According to DFT-r2SCAN, the point defect Pt_Al in AlN has a distance from the Pt atom to its nearest neighbour, N (charge +2) of 1.99 Å, a displacement of the Pt atom from the lattice site (charge +2) of 0.17 Å, a distance from the Pt atom to its nearest neighbour, N (charge +1) of 2.04 Å, a displacement of the Pt atom from the lattice site (charge +1) of 0.12 Å, a distance from the Pt atom to its nearest neighbour, N (charge 0) of 2.11 Å and a displacement of the Pt atom from the lattice site (charge 0) of 0.04 Å.